First-principles data

[HSE06] ruthenium indium oxide (RuInO4) in P2/c, #13, (001) surface, 7.8 Å thick film (remark: not the ground state): E_vac − E_CBM = 4.91 eV